Simulation summary

At the r2SCAN+rVV10 level, single Bi adatom on a free-standing pristine 1T-SnS2 monolayer (at the site with the largest binding energy) (remark: the spin state depends on the k-mesh) shows a site-projected moment of Bi (Hirshfeld scheme) of 0.01 μB and a net spin moment of 1 μB.
According to r2SCAN+rVV10, single Bi atom on free-standing ML 1T-ZrS2 with a top-bottom S vacancy pair at the shortest possible separation (at its landing site) (remark: the spin state depends on the k-mesh) has a site-projected moment of Bi (Hirshfeld scheme) of 0.01 μB and a net spin moment of 1 μB.